Q: What does ωB97X-D3(BJ) give for gaseous GaMe2(NSi2H6)⁺ (doublet, cation of: (disilylamido)dimethylgallium)?
A: The zero-point energy is 3.485 eV.

Q: What does ωB97X-D3(BJ) give for gaseous BEt2Cl⁻ (doublet, anion of: chlorodiethylborane) (remark: the ion is at best metastable)?
A: The zero-point energy is 3.663 eV.

Q: What does ωB97X-D3(BJ) give for gaseous Ga(SiMe3)Cl2⁺ (doublet, cation of: dichloro(trimethylsilyl)gallium)?
A: The zero-point energy is 3.098 eV.

Task: estimate the ωB97X-D3(BJ) result for gaseous GeCpCl3⁻ (doublet, anion of: trichloro(cyclopentadienyl)germane).
Answer: zero-point energy 2.360 eV

Task: estimate the ωB97X-D3(BJ) result for gaseous CH2Ph⁺ (singlet, cation of: benzyl radical).
Answer: zero-point energy 3.221 eV

Task: estimate the ωB97X-D3(BJ) result for gaseous SbBr2(NH2) (name: amidodibromoantimony).
Answer: zero-point energy 0.742 eV, lowest harmonic wavenumber 81 cm-1 and highest harmonic wavenumber 3652 cm-1

Q: What does ωB97X-D3(BJ) give for gaseous Ru(allyl)2(CO)2⁺ (doublet, cation of: bis(allyl)dicarbonylruthenium)?
A: The zero-point energy is 4.376 eV.

Task: estimate the ωB97X-D3(BJ) result for gaseous ZnCp2 (name: bis(cyclopentadienyl)zinc).
Answer: zero-point energy 4.548 eV